First-principles data

PBEsol on rescaled r²SCAN geometries gives brittle cleavage along a (111) sheet of As solutes occupying Al lattice sites in Al [Fm3̄m, #225] (3.63 As atoms/nm² (1 per 4 primitive surface cells), charge-neutral supercell, cleaved between atomic layers 2.30 Å apart) (remark: not checked against measurements) an energy per unit cross-sectional area to cleave into two relaxed surfaces of 1.621 J/m².
r²SCAN on rescaled PBEsol geometries predicts that cleavage through a sheet of Al on Co sites in the (0001) plane of Co [P63/mmc] (4.78 Al per nm² or 1 per 4 primitive cells of the plane, neutral cell, cut between atomic planes 1.98 Å apart) (remark: not checked against measurements) has an energy per unit cross-sectional area to cleave into two relaxed surfaces of 3.93 J/m².
r²SCAN+rVV10 on r²SCAN geometries predicts that brittle cleavage along a (111) sheet of Re solutes occupying Cu lattice sites in Cu [Fm3̄m, #225] (4.52 Re atoms/nm² (1 per 4 primitive surface cells), charge-neutral supercell, cleaved between atomic layers 2.06 Å apart) (remark: not checked against measurements) has an energy per unit cross-sectional area to cleave into two relaxed surfaces of 4.03 J/m².
PBEsol on rescaled r²SCAN geometries predicts that brittle cleavage parallel to the (110) crystallographic plane of GaAs [F4̄3m, #216] (cleavage across an interplanar gap of 2.00 Å, exposing Ga and As atoms on each side) (remark: not checked against measurements) has a relaxed cleavage energy (sum over both faces, 1×1 cell) of 1.388 J/m², an ideal work of separation W_sep to create two unrelaxed surfaces of 2.40 J/m² and a maximum traction under rigid separation (estimated at the r2SCAN peak-traction opening) of 15.9 GPa.